Calculated properties

| formula | symmetry | case | measured | theory | remark | result |
|---|---|---|---|---|---|---|
| AlLi2 | Cmcm, orthorhombic | - | - | HSE06 hybrid DFT | - | volume per atom 16.4 Å³/atom |
| Sr3V2O8 | R-3m | -1.2% biaxial strain in the (0001) plane | - | r2SCAN meta-GGA | - | lowest Γ-point phonon frequency excluding acoustic modes (imaginary reported as negative) -58.54 cm^-1; average ε∞ 3.625; n_avg (long-wavelength limit, mean over directions) 1.904; optical birefringence (extraordinary minus ordinary) 0.011 |
| GaAgGe5 | P4/mmm, tetragonal | - | - | DFT-LDA | doubtful: it includes the strain energy of another functional's geometry | enthalpy of formation 0.32 eV/atom |
| ordered MnSe0.125Te0.875 | P3m1, trigonal | on the lattice of Zn8SeTe7 | - | GGA-PBEsol | - | magnetic moment per atom 2.37 Bohr magnetons per atom |
| Rb2Ag2SeTe | P-6m2 | -3% biaxial strain in the (10-10) plane | - | GGA-PBEsol | - | E(ε) − E(0) 9.142 meV/atom; mean in-plane stress σ∥ (positive = tensile) -1.646 GPa |
| Mo3SSe5 | P3m1, trigonal | - | - | rVV10 | without LO-TO splitting | ω_max(Γ) 352 cm^-1 |
| Sn2Ge3SeTe4 | R3m, rhombohedral | -1.6% biaxial strain in the (11-20) plane | - | rVV10 | without LO-TO splitting | ω_max(Γ) 164 cm^-1 |
| GaLaTeSe | Pmc2_1, orthorhombic | - | - | r2SCAN meta-GGA | - | volume per atom 27.1 Å³/atom |
| Ti4CuAg | P4/mmm | - | - | HSE06 hybrid DFT | - | lowest Γ-point phonon frequency excluding acoustic modes (imaginary reported as negative) 96.39 cm^-1 |
| In3Y6PN2 | C2/m, monoclinic | - | - | r²SCAN+SOC | - | volume per atom 22.8 Å³/atom |
| ordered Bi2Se0.5Te2.5 | R-3m, rhombohedral | +0.8% uniaxial strain along [1-100] | - | r²SCAN+rVV10 | without LO-TO splitting | ω_max(Γ) 152 cm^-1 |
| InCuPd2 | P4/mmm, tetragonal | on the lattice of Ag2CuIn | - | DFT-LDA | doubtful | average Fermi velocity 4.642 10⁵ m/s |
| Zn2PtMg3 | P4/mmm, tetragonal | - | - | HISS | - | volume per atom 17.0 Å³/atom |
| Zr2PtPdSi2 | Pmn21 | - | - | r2SCAN meta-GGA | - | Voigt–Reuss–Hill shear modulus 103.9 GPa; Hill-averaged Young's modulus 262.3 GPa; ν (Hill average) 0.263; longitudinal wave velocity of the polycrystalline aggregate 5.946 km/s; vt (polycrystal) 3.374 km/s; elastic-constant Debye temperature TD 439.8 K |
| CdAs2 | I4_122, tetragonal | - | band gap 1.0 eV (298 K) | HSE06 hybrid DFT | - | computed VBM–CBM gap 0.94 eV |
| ordered Mg0.75Hg0.25Se | P-43m, cubic | +0.8% biaxial strain in the (111) plane | - | r2SCAN meta-GGA | - | volume per atom 27.2 Å³/atom |
| IrLiRb2Br6 | P-3m1, trigonal | - | - | DFT-LDA | - | average electron effective mass 0.78 m_0 |
| Al4N3P | P-43m, cubic | at 12 GPa | - | r2SCAN meta-GGA | - | lowest Γ-point phonon frequency excluding acoustic modes (imaginary reported as negative) 253.9 cm^-1; average κL at 300 K 101.3 W/m·K; orientation-averaged phonon thermal conductivity at 300 K for isotopically pure material 101.3 W/m·K |
| ordered Zn0.5Hg0.5Se | Cm, monoclinic | +1% uniaxial strain along [001] | - | Stillinger-Weber (force field) | without LO-TO splitting | ω_max(Γ) 312 cm^-1 |
| CdSiF6 | R-3, rhombohedral | +1% biaxial strain in the (10-10) plane | - | r2SCAN meta-GGA | without LO-TO splitting | ω_max(Γ) 709 cm^-1 |
| InLuOSe2 | P4/nmm, tetragonal | - | - | PBEsol+U | - | average electron effective mass 0.12 m_0 |
| Ag3SeO4F | P-43m, cubic | - | - | rSCAN | - | enthalpy of formation -0.69 eV/atom |
| Pd2AgZn | Fm-3m | - | - | GGA-PBEsol | without LO-TO splitting | ω_max(Γ) 205 cm^-1 |
| MnCoSi4 | P4/mmm | - | - | HSE06 hybrid DFT | - | lowest Γ-point phonon frequency excluding acoustic modes (imaginary reported as negative) 107.7 cm^-1 |